## BaGa2Po4 in I422
hybrid DFT (HSE06) results
cell volume per atom: 38.1 Å3/atom

## BeS2Zn in P-4m2
DFT (PBEsol) results
calculated direct gap Eg,dir: 3.053 eV